Computed values

When Co4 Ga2 Ni1 Ru1 [R-3m, no. 166] is calculated with SevenNet-l3i5 (machine-learned potential), the average volume per atom is 11.8 Å³/atom. We ran PBEsol on Ge4 Pd1 Pt3 Zr4 [Pm, no. 6] and found that its enthalpy of formation is -1.04 eV/atom. When Si2 Sn1 [Fm-3m, no. 225] is calculated with PBEsol, the enthalpy of formation is 0.69 eV/atom. When Ge1 O6 Ta1 Y1 [P312, no. 149] is calculated with DD-PBE0, the calculated band gap is 5.61 eV. When Bi2 Ca4 O1 [I4/mmm, no. 139] (uniaxial strain ∥ [100]: +1.5%) is calculated with LAK, the effective mass of electrons is 0.23 m_e. We ran OFR2 on Rh5 Ta1 [Cmmm, no. 65] (biaxially strained by +1% in the (010) plane) and found that its electronic DOS in a window of about ±0.2 eV centered on the Fermi energy is 0.801 states/eV per atom. We ran EAM (force field) on Fe3 Ni4 [R3, no. 146] and found that its elastic stiffness coefficient c44 is 51.22 GPa, its Poisson's ratio from the Hill-averaged bulk and shear moduli is 0.324, its longitudinal sound speed in the polycrystalline material is 5.112 km s⁻¹, its polycrystalline shear wave velocity is 2.609 km s⁻¹ and its elastic Debye temperature θ_D is 388.7 K. When Bi4 Pb4 Se5 Te5 [Pm, no. 6] (biaxially strained by +0.8% in the (001) plane) is calculated with r2SCAN+rVV10, the calculated minimum direct band gap is 0.797 eV. When PtAlO4 [I41md] is calculated with PBEsol, the electronic DOS in a window of about ±0.4 eV centered on the Fermi energy is 0.447 states/eV per atom. We ran rev-vdW-DF2 on Hf3 Se9 Te1 Ti2 [P3m1, no. 156] (at 3 GPa) and found that its average volume per atom is 22.4 Å³/atom. We ran r²SCAN on Mo6 Ti1 [Fmmm, no. 69] and found that its average volume per atom is 15.7 Å³/atom. When Cs3 F9 Fe2 Ni1 [C2, no. 5] is calculated with PBE+U, the a is 11.03 Å, the cell length b is 6.323 Å, the c-axis length is 8.518 Å and the β angle of the conventional unit cell is 116.1 deg. We ran Stillinger-Weber (force field) on Hg1 S3 Te1 Zn3 [P3m1, no. 156] and found that its average volume per atom is 23.4 Å³/atom. We ran PBEsol on Au1 Ba1 Ge2 Pd1 [I-4m2, no. 119] and found that its calculated band gap is 0.00 eV. When Al3 Mo3 Nb1 Ti1 [Pmm2, no. 25] (+3% shear, axes [100] and [001]) is calculated with r²SCAN, the electronic DOS in a window of about ±0.2 eV centered on the Fermi energy is 0.621 states/eV per atom, the elastic strain energy is 5.802 meV per atom and the shear stress σ_s is 3.922 GPa. We ran HSE12s on As1 Ga2 In2 P3 [R3m, no. 160] and found that its calculated band gap is 1.37 eV.